{"compound": "Ca1 O4 S1", "space_group": "P6_222", "system": "neutral vacant calcium site, 36-atom host supercell, chemical potentials taken from the elemental phases", "method": "PET-OMat-S (machine-learned potential)", "defect formation energy [eV]": 10.63}
{"compound": "2H-SiC", "space_group": "P63mc", "system": "neutral C vacancy, 48-atom cell, Si-rich", "method": "SevenNet-l3i5 (machine-learned potential)", "defect formation energy [eV]": 2.33}
{"compound": "intermetallic RbAu4In2", "space_group": "I4/mcm", "system": "neutral indium on the gold site, 28-atom host supercell, chemical potentials taken from the elemental phases", "method": "r²SCAN+D4", "remark": "doubtful: it includes the strain energy of another functional's geometry", "defect formation energy [eV]": -0.03}
{"compound": "α-Zr", "space_group": "P6_3/mmc", "system": "neutral lattice vacancy, 36-atom host supercell, chemical potentials taken from the elemental phases", "method": "PET-MAD-S 1.6 (machine-learned potential)", "defect formation energy [eV]": 2.13, "experiment": "Zr (β (bcc), Im-3m): vacancy formation energy 1.75 eV"}
{"compound": "GaAlN2", "space_group": "Cm", "system": "neutral Ga-on-Al antisite (site 2 of 3), 36-atom cell, from the pure elements", "method": "DFT-LDA", "remark": "doubtful: it includes the strain energy of another functional's geometry", "defect formation energy [eV]": 1.88}
{"compound": "Lu2TaNbO8", "space_group": "P2", "system": "neutral O vacancy (site 1 of 4), 24-atom cell, from the pure elements", "method": "LAK", "remark": "doubtful: it includes the strain energy of another functional's geometry", "defect formation energy [eV]": 6.35}
{"compound": "Al3 As5 Ga3 Sb1", "space_group": "P3m1", "system": "neutral vacant arsenic site (site 2 of 5), 48-atom host supercell, chemical potentials taken from the elemental phases", "method": "r²SCAN", "defect formation energy [eV]": 4.35}
{"compound": "SnGe4SeTe4", "space_group": "Cm", "system": "neutral Te vacancy (site 4 of 4), 30-atom cell, from the pure elements", "method": "GGA-PBEsol", "remark": "doubtful: it includes the strain energy of another functional's geometry", "defect formation energy [eV]": 2.53}
{"compound": "hexagonal CdTe", "system": "neutral vacant cadmium site, 36-atom cell, Cd-rich growth conditions", "method": "GGA-PBE", "remark": "doubtful: it includes the strain energy of another functional's geometry", "defect formation energy [eV]": 2.25}
{"compound": "altaite (PbTe)", "system": "neutral interstitial lithium, 32-atom cell, Pb-rich growth conditions", "method": "MACE-MPA-0 (machine-learned potential)", "defect formation energy [eV]": -0.78}
{"compound": "Ge1 N4 Si1 Sn1", "space_group": "P2_1/m", "system": "neutral silicon on the germanium site, 28-atom host supercell, chemical potentials taken from the elemental phases", "method": "DFT-LDA", "defect formation energy [eV]": -2.45}
{"compound": "Zr3TiC4", "space_group": "Pm-3m", "system": "neutral C vacancy (next to 6 Zr), 32-atom cell, from the pure elements", "method": "GGA-PBEsol", "defect formation energy [eV]": 1.18}
{"compound": "ordered In0.75Ga0.25As", "space_group": "P1", "system": "neutral arsenic on the indium site (site 3 of 3), 32-atom host supercell, chemical potentials taken from the elemental phases", "method": "GGA-PBE", "remark": "doubtful: it includes the strain energy of another functional's geometry", "defect formation energy [eV]": 1.42}
{"compound": "Zr3O (zirconium oxide)", "space_group": "P6_322", "system": "neutral oxygen self-interstitial, 24-atom cell, Zr-rich growth conditions", "method": "MACE-MPA-0 (machine-learned potential)", "defect formation energy [eV]": 0.53}
{"compound": "ordered Ge0.7Si0.3", "space_group": "Cm", "system": "neutral vacant silicon site (site 3 of 3), 30-atom cell, Si-rich growth conditions", "method": "DFT-LDA", "remark": "doubtful: it includes the strain energy of another functional's geometry", "defect formation energy [eV]": 2.66}
{"compound": "BaZrO3", "space_group": "Cmmm", "system": "neutral Ba-on-Zr antisite, under +0.8% of biaxial strain in the (110) plane, 30-atom cell, from the pure elements", "method": "GGA-PBE", "defect formation energy [eV]": 9.19}
{"compound": "LaYNb2O8 (lanthanum yttrium niobium oxide)", "space_group": "C2", "system": "neutral lanthanum on the niobium site (site 2 of 2), 24-atom host supercell, chemical potentials taken from the elemental phases", "method": "GGA-PBEsol", "remark": "doubtful: it includes the strain energy of another functional's geometry", "defect formation energy [eV]": 3.74}
{"compound": "ScCu2GaO4 (scandium copper gallium oxide)", "space_group": "P-3m1", "system": "neutral vacant gallium site, 32-atom host supercell, chemical potentials taken from the elemental phases", "method": "r²SCAN", "defect formation energy [eV]": 6.90}
{"compound": "ordered Ge0.75Sn0.25", "space_group": "P-4m2", "system": "neutral vacant germanium site (next to 4 Ge), 32-atom cell, Sn-rich growth conditions", "method": "r²SCAN", "remark": "doubtful: it includes the strain energy of another functional's geometry", "defect formation energy [eV]": 3.18}
{"compound": "ordered CsCl0.5Br0.5", "space_group": "P4/mmm", "system": "neutral vacant bromine site, 32-atom host supercell, chemical potentials taken from the elemental phases", "method": "DFT-LDA", "remark": "doubtful: it includes the strain energy of another functional's geometry", "defect formation energy [eV]": 5.04}
{"compound": "Ge2STe", "space_group": "R3m", "system": "neutral Ge-on-Te antisite, 28-atom cell, from the pure elements", "method": "rev-vdW-DF2", "remark": "doubtful", "defect formation energy [eV]": 1.56}
{"compound": "HfZr3CN3", "space_group": "Amm2", "system": "neutral N interstitial, 32-atom cell, from the pure elements", "method": "r²SCAN", "defect formation energy [eV]": 2.61}
{"compound": "Ir3 Se4 Te4", "space_group": "P-1", "system": "neutral selenium self-interstitial, 33-atom host supercell, chemical potentials taken from the elemental phases", "method": "PET-OMAD-S (machine-learned potential)", "defect formation energy [eV]": 2.68}
{"compound": "Hf5ZrC6", "space_group": "C2/m", "system": "neutral Hf vacancy (site 1 of 3), 24-atom cell, from the pure elements", "method": "optB88-vdW", "remark": "doubtful: it includes the strain energy of another functional's geometry", "defect formation energy [eV]": 9.36}